First-principles data

[r²SCAN+rVV10, averaged at 300 K] ZrGeTe4 (Cmc21, #36): mean hole mass = 0.49 mₑ
[DFT (r2SCAN)] Ag2WO4 (Pmn21, #31): density = 7.14 g/cm³, cohesive energy = 4.93 eV/atom [observed: Ag2WO4 (high-temperature, Pnn2): density 7.88 g/cm³]
[hybrid DFT (HSE06)] RbAuI3 (C2/m, #12): calculated least direct gap = 0.95 eV
[r²SCAN with independent particles and HSE06's gap, where absorption reaches 1 per μm] B2S3 (P63/mcm, #193), gap: HSE06, wavelength: 589, thickness: 500 (remark: by direct transitions alone, 0.33 eV above the indirect gap): photon energy at which absorption reaches 1 per μm = 2.27 eV
[hybrid DFT (HSE06)] Mg3GaN3 (R3m, #160): calculated band gap = 2.44 eV
[PBEsol with the coupling to phonons] Mg2In (P-62m, #189): Sommerfeld coefficient γ = 3.79 mJ/(mol K²)
[r²SCAN+rVV10] InNbS2 (P-6m2, #187): volume = 20.4 Å³ per atom
[r²SCAN+rVV10] PbSnTe2 (R-3m): net magnetic moment = 0.00 μB per atom
[DFT (r2SCAN)] BaZnF4 (Cmc21): density = 5.21 g/cm³, energy above competing phases = 2 meV/atom, cohesive energy = 4.58 eV/atom
[hybrid DFT (HSE06)] LuAgPo2 (P3m1, #156): volume = 34.1 Å³ per atom
[DFT (r2SCAN)] Zr3Ti3MoSb2 (P-62m, #189): calculated band gap = 0.00 eV
[DFT (r2SCAN)] Li3AgCr2O8 (P-4, #81), no spin: formation energy = -1.85 eV per atom